DFT results

Formula, Symmetry, Theory, Result
AlGaCa2, Cmcm, r²SCAN, modulus of rigidity 31.1 GPa; tensile modulus 75.8 GPa; transverse contraction ratio 0.22; mass density 2.99 g/cm3; bulk modulus B 44.6 GPa; universal anisotropy index A^U 0.49
Fe4LuGe2, Pnnm, r²SCAN, avg. Bader vol. (Lu) 14.4 Å³; avg. Bader vol. (Fe) 12.8 Å³; avg. Bader vol. (Ge) 18.3 Å³
SrZnPoO, P63mc, r2SCAN shifted to the HSE06 gap + SOC, "computed optical absorption onset relative to Eg 0.09 eV; E_onset (direct absorption, α = 10/μm) 3.07 eV; optical absorption coefficient for vertical transitions at a wavelength of 589 nm 6.5 per μm; maximum theoretical PV efficiency for a 0.5-micrometer-thick absorber (direct absorption only) 27.0 %"
Ba8Y3Pt4O18, Pm-3m, r²SCAN, magnetic moment 0.03 μB per atom
Sn5PdLa, P4/mmm, r²SCAN, EFG tensor eigenvalue Vzz for La 3.34 ×10²¹ V/m²; La quadrupolar asymmetry parameter ηQ 0.00; size of the La NMR quadrupolar coupling CQ 16.6 MHz; highest nuclear quadrupole resonance frequency of lanthanum 3.57 MHz; EFG tensor eigenvalue Vzz for Pd 0.19 ×10²¹ V/m²; Pd quadrupolar asymmetry parameter ηQ 0.00
W2TiScC3, Cm, r²SCAN, bulk modulus K 208 GPa
TiAu2Zn2, Cmcm, r²SCAN, unscreened Drude plasma frequency ħω_p 3.78 eV; minimum unscreened plasma energy over polarizations 2.39 eV; energy of the lowest-lying plasmon 12.40 eV; solar energy absorption of an opaque layer 44 %; VLT (10 nm film) 26 %; width of the hyperbolic frequency range 0.00 eV
BaScTe3, C2/m, r2SCAN+rVV10, avg. Bader vol. (Ba) 30.9 Å³; avg. Bader vol. (Sc) 12.3 Å³; avg. Bader vol. (Te) 46.0 Å³
GaCu3, P6_3/mmc, r²SCAN, size of the Ga NMR quadrupolar coupling CQ 1.83 MHz; highest nuclear quadrupole resonance frequency of gallium 0.915 MHz
AcFe3(BO3)4, R32, r2SCAN+U, hole effective mass in the ab plane 2.4 m0; c-axis hole effective mass 5.3 m0
Tl5FrCl6, C2/m, HSE06, computed band gap 3.68 eV
CaK3Cs3Br8, R-3m, HSE06, computed band gap 5.58 eV
PaAc2Rb3Te6, C2/m, r2SCAN+rVV10, EFG tensor eigenvalue Vzz for Ac 5.43 ×10²¹ V/m²; Ac quadrupolar asymmetry parameter ηQ 0.10
Pd4Au3, C2/m, r²SCAN, unscreened Drude plasma frequency ħω_p 5.18 eV; minimum unscreened plasma energy over polarizations 4.51 eV; Q_LSP (−ε′/ε″) at 633 nm 0.47; solar energy absorption of an opaque layer 34 %; VLT (10 nm film) 26 %; width of the hyperbolic frequency range 0.00 eV
Rb3NpO4(OH)2·H2O, P21/c, r²SCAN, atomic volume 14.6 Å^3/atom
Al3Zn2Ca, P6/mmm, r²SCAN, imaginary part of the interband dielectric function at 3 eV 14; imaginary part of the interband dielectric function at 5 eV 3.6